Calculated properties

| Compound | Functional | Remark | Result |
|---|---|---|---|
| P-4m2 AlGaAs2(112) [zincblende (110)] on I-42d MgGeAs2(110) | r2SCAN+rVV10 with dielectric-dependent hybrid r2SCAN band edges | not checked against measurements | valence band offset of AlGaAs$_{2}$ with respect to MgGeAs$_{2}$ 0.07 eV; conduction band offset of AlGaAs$_{2}$ with respect to MgGeAs$_{2}$ 0.24 eV |
| Ia-3 Pr2O3(110) on Fm-3m Mg2Ge(110) | r2SCAN+rVV10 with HSE06 band edges | 4f levels left out | valence band offset of Pr$_{2}$O$_{3}$ with respect to Mg$_{2}$Ge -3.72 eV; conduction band offset of Pr$_{2}$O$_{3}$ with respect to Mg$_{2}$Ge 0.90 eV |